Computed values

formula, system, theory, remark, result
"methyl-terminated amorphous SiO2 with residual OH (2.8 Si-CH3 and 1.4 OH per nm²), a model of SiOCH", "reaction C4H7O2* + H* → nPrCOOH at a full inhibitor layer of butanoic acid (bound by nPrCOOH + OH* → C4H7O2* + H2O; 0.7 per nm²), 1.45 nm² supercell", optB88-vdW//r2SCAN+rVV10, r2SCAN+rVV10 missed its lab check on layers' densities and losses; one patch of a glass that a learned potential made; the products lie above the transition state; the saddle may be that of another motion; the slab may have a lower form, activation barrier 0.63 eV
chlorine-terminated Si(110) surface, "reaction SiH2(g) + Cl* → SiH2Cl* (insertion in a surface bond) at a surface Si atom, 1.25 nm² surface cell", RPBE//r2SCAN+rVV10, not checked against measurements; includes the strain of a crowded layer, activation barrier (from the adsorbed state) 0.65 eV; reverse barrier 2.70 eV